Calculated properties

* gaseous SnCl3(NMe2), name: trichloro(dimethylamido)tin: ωB97M-V//ωB97X-D3(BJ) (remark: not checked against measurements) vertical ionization energy 9.00 eV, adiabatic ionization energy 8.28 eV, vertical electron affinity 0.52 eV, adiabatic electron affinity 1.99 eV, anion vertical detachment energy 3.25 eV
* pair of neutral Tc and Cd atoms in vacuum, lowest state found, E(AB) − E(A) − E(B): scalar-relativistic r²SCAN (remark: not checked against measurements; r2SCAN's free Tc atom has a configuration that isn't the lowest in CCSD(T)) interaction energy (1.1 Å apart) 141.9 eV, interaction energy (1.2 Å apart) 94.08 eV, interaction energy (1.3 Å apart) 63.16 eV, interaction energy (1.4 Å apart) 42.73 eV, interaction energy (1.5 Å apart) 29.04 eV, interaction energy (1.6 Å apart) 19.51 eV
* KRh2P2 (I4/mmm), r2SCAN structure: PBEsol + Boltzmann transport with a constant relaxation time (remark: the same calculation in r2SCAN missed its lab check on Hall coefficients for a constant mean free path; a component's sign depends on the scattering that is assumed; so anisotropic that a polycrystal's value can lie far from the mean) ordinary weak-field Hall coefficient at 295 K (negative if electron-like) (field along a) -1.35 ×10⁻¹⁰ m³/C, ordinary weak-field Hall coefficient at 295 K (negative if electron-like) (field along c) -5.11 ×10⁻¹⁰ m³/C, ordinary weak-field Hall coefficient at 295 K (negative if electron-like) (averaged over directions) -2.61 ×10⁻¹⁰ m³/C
* α-cristobalite SiO2(101) slab with single (Q3) silanols at a coverage of 4.9 nm⁻², O atom (in Cl3HfMgO; bonded to Hf and Mg) of the adsorbed product of the step Mg-O-H* + HfCl4 → Mg-O-HfCl3* + HCl (earlier: MgCp2 binds at O-H and loses Cp as CpH, then H2O replaces the grafted group's Cp with OH, releasing CpH), adsorbate coverage of 0.61 per nm²: r²SCAN ΔSCF on r²SCAN+rVV10 geometries (remark: not checked against measurements; the product may have lower forms) core-level O 1s binding-energy shift (relative to O bonded to 2 H in gaseous H2O) -3.96 eV, initial-state part of the O 1s shift (relative to O bonded to 2 H in gaseous H2O) -0.55 eV, final-state (screening) part of the O 1s shift (relative to O bonded to 2 H in gaseous H2O) -3.41 eV
* reaction between 1 mol of MoOCl3 gas and 3/2 mol of CH3OH gas giving 1 mol of solid Mo, 3/2 mol of HCHO gas, 1/2 mol of O2 gas and 3 mol of HCl gas: r²SCAN+rVV10//rev-vdW-DF2 (remark: this method missed its lab check, putting depositions too far uphill) electronic reaction energy 4.95 eV, reaction free energy with each gas at 1 bar (200 °C) 3.16 eV, reaction free energy with each gas at 1 bar (300 °C) 2.87 eV, reaction free energy with each gas at 1 bar (400 °C) 2.58 eV
* AlMe3 adsorbed on bare α-Al2O3(1-102), coverage 0.82 per nm², intact: HSE06-D3//r²SCAN+rVV10 (remark: not checked against measurements) adsorption energy (against half a free Al2Me6 molecule) -2.26 eV
* Si (Fd-3m), brittle cleavage along a (111) sheet of In solutes occupying Si lattice sites, In coverage 1.95 atoms nm⁻² or 1 per 4 primitive 1×1 cells, no net cell charge, cleavage through a 2.36 Å interlayer gap, In on the relaxed free surface after separation: DFT-r2SCAN (remark: may depend on the slab's thickness; on a k-mesh that may miss the band edges) theoretical band gap of the slab (with its surface states) 0.21 eV
* Rh3Ga5 (P-1), r2SCAN structure, axes a < b < c: HSE06 + Boltzmann transport with a constant mean free path (remark: not checked against measurements) transverse orbital magnetoresistance Δρ/ρ (averaged over three axes, with field times mean free path at 100 T nm) 2.3 %, transverse orbital magnetoresistance Δρ/ρ (averaged over three axes, with field times mean free path at 1000 T nm) 69 %, longitudinal orbital magnetoresistance Δρ/ρ (averaged over three axes, with field times mean free path at 100 T nm) 0.74 %, longitudinal orbital magnetoresistance Δρ/ρ (averaged over three axes, with field times mean free path at 1000 T nm) 15 %
* 4H-SiC (P63mc), Sb on C's site, 4H polytype, hexagonal (h) C site, charge +1, no free-carrier scattering, 1e20 defects/cm³, averaged over directions: PBEsol (partly with r²SCAN force constants) + T-matrix and Boltzmann transport (remark: the same calculation in r2SCAN missed its lab check on dopants that give free carriers; from a small supercell, whose images affect the defect strongly) lattice thermal conductivity at 300 K (with only the defect's mass change) 148 W/(m K)
* freestanding anatase (I41/amd) TiO2 (100) slab with 8 cation layers, adsorbate-free: r²SCAN on r²SCAN+rVV10 geometries (remark: not checked against measurements; these methods wrongly put other TiO2 phases below rutile) energy relative to the bulk rutile (P42/mnm) phase 177.3 meV per cation, energy of the crystal that it was cut from relative to the bulk rutile (P42/mnm) phase -42.5 meV per cation
* C interstitial at the asymmetric 64° (8 -9 1 12)/(3 2 -5 -18) grain boundary in hcp Ru, position 55 in the MLIP stability order of 106 sites (most stable = 1), coverage of 0.8 solute atoms per nm²: RPBE (remark: not checked against measurements) segregation energy from its most stable site in bulk Ru (negative if bound) -0.65 eV
* amorphous HfO2 surface with OH at an areal density of 6.7 nm⁻², surface Hf atom (bonded to 6 O, and to O of the adsorbate; 3.3 Å below the adsorbate-free surface's top heavy atom) beside intact adsorbed benzaldehyde, adsorbate coverage of 0.84 per nm²: PBEsol ΔSCF on r²SCAN+rVV10 geometries (remark: its lab check passed, but had no case like this; one small patch, and a learned potential made the glass; less sure for a transition metal in a compound) core-level Hf 4f7/2 binding-energy shift (relative to the substrate's own line) 0.25 eV
* gaseous Ru(O2CH)2, name: bis(formato)ruthenium: r²SCAN-D4//ωB97X-D3(BJ) (remark: not checked against measurements; a ground state's spin is unsure) adiabatic electron affinity 1.29 eV, anion vertical detachment energy 1.39 eV
* tetragonal (P42/nmc) HfO2 with Al on 6.25% of the cation sites, Y on 6.25% of the cation sites and compensating vacancies on 3.12% of the O sites, stress-free, one quasi-random Hf28Al2Y2O62 cell: HSE06 on r²SCAN+rVV10 geometries (remark: not checked against measurements; the polar phase is strongly distorted; the tetragonal cell is distorted, and is tetragonal only on average) highest filled level relative to the polar Pca21 phase's (aligned at the anions) -0.01 eV, lowest empty level relative to the polar Pca21 phase's (aligned at the anions) 0.14 eV
* freestanding 10-cation-layer (010) slab cleaved from bulk C2/m β-Ga2O3, planes indexed using lattice constants 12.2, 3.0, 5.8 Å, after adsorption of 7 H2O on each face of the 69 Å² cell: LDA on r²SCAN+rVV10 geometries (remark: the same calculation in r2SCAN+rVV10 missed its lab check) surface energy (mean of both faces, relative to the crystal and free H2O at 0 K) -1.00 J/m2, energy change from the bare film (per H2O taken up, negative if favorable) -1.614 eV
* the aqueous cleavage of the Si-Si bond of Si(SiH3)(OH)F-SiH3 (a cluster model of silicon) by HF, 3 further explicit waters, etchant at 1 mol/L, associative path: ωB97M-V/C-PCM//B3LYP-D4 (remark: this method missed its lab check; in ωB97M-V/SMD it lies below a neighboring minimum, so is no barrier from that side) Gibbs energy of the third transition state relative to the separated reactants (H transfer, 25 °C) 62.1 kJ/mol
* InN(0001) with adsorbed H, reaction H(g) + H* → H2(g) (abstraction by a radical) at a surface In atom, H on 3 of every 4 surface atoms, 1.30 nm² slab cell: r²SCAN+rVV10 (remark: this method missed its lab check on barriers; no saddle was found) activation barrier (from the start of the path) 0.00 eV, overall barrier (largest rise from any state to a later one, desorption included) 0.16 eV
* antipolar orthorhombic (Pbca) ZrO2 with Ge on 6.25% of the cation sites and uncompensated vacancies on 3.12% of the O sites, stress-free, one quasi-random Zr30Ge2O62 cell: DFT-r2SCAN (remark: not checked against measurements) energy relative to the polar Pca21 phase -0.6 meV per formula unit
* aqueous cleavage of the Si-N bond of SiCl(OH)2-NHSiH3 (a cluster model of nitride with leftover Cl) by H3PO4, 3 extra explicit H2O, [etchant] = 1 M, associative pathway: r²SCAN-D4/SMD//B3LYP-D4 (remark: this method missed its lab check) Gibbs energy of the product complex relative to the separated reactants (25 °C) -38.4 kJ/mol
* gas-phase ion-pair formation e⁻ + SbCl2(NMe2) → SbCl(NMe2)⁺ + Cl⁻ + e⁻: ωB97M-V//ωB97X-D3(BJ) (remark: not checked against measurements) thermochemical threshold energy at 0 K 6.77 eV
* clean Si(001)-(2×1) with one subsurface Sn atom just below the reaction site, reaction AsH3(g) → AsH2* + H* (dissociative adsorption) at the two atoms of one dimer (bare Si and bare Si), A = 2.36 nm² per surface cell: r²SCAN+rVV10 As-Si distance at the transition state (a bond that the reaction forms) 2.40 Å, H-Si distance at the transition state (a bond that the reaction forms) 2.14 Å, As-H distance at the transition state (a bond that the reaction breaks) 1.63 Å, lower bound on the transition state's imaginary frequency 843 cm-1
* gaseous CF3C(OH)CC(O)CF3: ωB97M-V//ωB97X-D3(BJ) (remark: not checked against measurements) adiabatic ionization energy (the cation is rearranged) 9.38 eV
* GaAl7N8 (Cm), Ta on Al's site, an ordered alloy, on the 4b site with 4 N neighbours at a mean 1.89 Å: DFT-r2SCAN (remark: this charge state isn't settled) Bader charge of the Ta atom (defect charge -1) 1.43 e
* Pca2₁ Hf0.5Zr0.5O2 with 6.25% Ga on cation sites, compensated by vacancies on 1.56% of O sites, on a (001) polar-phase template at -2% epitaxial strain, in its own energetically favored orientation, one Hf15Zr15Ga2O63 quasirandom configuration: DFT-r2SCAN (remark: not checked against measurements) shortest edge of the pseudocubic cell 4.937 Å, middle edge of the pseudocubic cell 5.158 Å, longest edge of the pseudocubic cell 5.281 Å
* NH2/NH-terminated amorphous Si3N4 (4.3 NH2/nm², 4.3 NH/nm²), reaction N-H* + Ru(EtCp)2 → N-Ru(EtCp)* + EtCpH (Ru(EtCp)2 = bis(ethylcyclopentadienyl)ruthenium) at a full inhibitor layer of hexafluoroacetylacetone (enol) (bound by Hhfac + NH2* → C5HO2F6* + NH3; 1.7 per nm²), less one molecule per cell,, 1.16 nm² periodic slab, gas held at 10 Pa: transition-state theory on HSE06-D3(BJ)//r²SCAN+rVV10 (remark: not checked against measurements; its edge-sharing tetrahedra may be unusually reactive; one patch of a glass that a learned potential made; the slab has a lower form; with estimated vibrations) log10 of the net rate per site in s⁻¹, ignoring competing reactions (150 °C) -19.6, log10 of the net rate per site in s⁻¹, ignoring competing reactions (250 °C) -16.0, log10 of the net rate per site in s⁻¹, ignoring competing reactions (350 °C) -13.6
* a random zinc-blende ZnSe0.75Te0.25 alloy: DFT-r2SCAN mean Bader charge of Zn 0.78 e, mean Bader charge of Se -0.84 e, mean Bader charge of Te -0.61 e
* an O vacancy in amorphous In-Ga-Zn oxide (In:Ga:Zn = 5:1:6), 162-atom sample no. 5: DD-PBE0 (remark: a learned potential made the glass; not checked against measurements) long-range migration barrier from the deepest site (charge +2) 1.15 eV
* orthorhombic Pca2₁ ZrO2, (001) film, ε_xx = ε_yy = +3%: r²SCAN+rVV10 (remark: not checked against measurements) lattice constant a 5.429 Å, lattice constant b 5.213 Å, lattice constant c 5.002 Å
* polar orthorhombic (Pca21) HfO2 with La on 3.12% of the cation sites and F on 1.56% of the anion sites, stress-free, one Hf31LaO63F SQS, monodomain, 1 = long axis, 3 = polarization direction with fluorite as the nonpolar reference: DFT (LDA) (remark: not checked against measurements) elastic constant C11 416 GPa, elastic constant C22 407 GPa, elastic constant C33 387 GPa, elastic constant C23 141 GPa, elastic constant C13 132 GPa, elastic constant C12 170 GPa
* gas-phase ion-pair formation e⁻ + 4-CF3C6H4NH2 → C7H5F3N⁺ (SMILES [NH]c1ccc(C(F)(F)F)cc1) + H⁻ + e⁻, parent molecule: 4-(trifluoromethyl)aniline: ωB97M-V//ωB97X-D3(BJ) (remark: not checked against measurements) thermochemical threshold energy at 0 K 11.64 eV
* a (111) superlattice of perovskite SrTiO3 and BaZrO3, 3 and 1 cation planes in turn, stress-free, space group P1, pseudocubic axes a ≤ b ≤ c: DFT (LDA) (remark: not checked against measurements; functionals disagree on how polar it is; omits the quantum motion that keeps real SrTiO3 non-polar) mean polar displacement of Ti along a 0.002 Å, mean polar displacement of Ti along b 0.019 Å, mean polar displacement of Ti along c 0.007 Å
* CH3CO(ads) → CH3C(ads) + O(ads) on CoAl(110) with mixed Al/Co termination: optB88-vdW//rev-vdW-DF2 (remark: not checked against measurements) reaction energy (each species adsorbed separately) -0.83 eV